a-SiO2 with free OH at 1.4 per nm², ligand transfer O* + CF4 → O-CF3* + F*, which hands F to a top Si atom (originally bonded to 4 O), 1.45 nm^2 surface supercell
functional: transition-state theory on RPBE//r2SCAN+rVV10
remark: not checked against measurements; a lower path may exist; one patch of a glass that a learned potential made; the site is in a strained three-membered ring; the surface is metastable, as it has a lower form
base-10 logarithm of the forward rate per unoccupied site in s⁻¹, from the gas at 1 Torr, 150 °C: -38.4
base-10 logarithm of the forward rate per unoccupied site in s⁻¹, from the gas at 1 Torr, 250 °C: -30.7
base-10 logarithm of the forward rate per unoccupied site in s⁻¹, from the gas at 1 Torr, 350 °C: -25.5

reaction of the OH⁻ anion with Si(OH)2F–OSiH3 (model compound for SiO2) that cleaves the Si–O linkage in water, plus 6 explicit H2O, etchant conc. 1 M, proceeding associatively
functional: PBE0-D3(BJ)/SMD//B3LYP-D4
remark: this method missed its lab check; in ωB97M-V/SMD it lies below a neighboring minimum, so is no barrier from that side
TS2 free energy referenced to the free reactants (H-transfer step, T = 25 °C): 21.1 kJ/mol
ΔG(separated reactants → TS3) at 25 °C with 2 H transfers in TS3: 19.1 kJ/mol